Computed values

| Crystal | System | Theory | Remark | O K-edge XAS peak cross-section (1st of 4 peaks) [Mb] | O K-edge absorption cross section at the 2nd of 4 peaks [Mb] | O K-edge XANES peak cross-section (peak 3 of 4) [Mb] | Cross section at the 4th of 4 maxima in the O K-edge XANES [Mb] |
|---|---|---|---|---|---|---|---|
| InGaZnO<sub>4</sub> in the amorphous phase | O atom (neighbours Ga at 1.84 Å (which has 4 O), Zn at 1.93 Å (4 O), Zn at 2.05 Å (4 O); 2.95 Å from the defect) at an O vacancy (charge 0; the missing O was bonded to 1 Ga and 3 Zn; nearest metals Zn at 1.7 Å, Zn at 1.8 Å, Ga at 1.8 Å, Zn at 2.6 Å and In at 3.4 Å), 1 eV broadening, energy scale calibrated to ZnO's measured peak | LAK with a full core hole on r²SCAN geometries | not checked against measurements; a learned potential made the glass | 1.22 | 0.83 | 0.73 | 0.37 |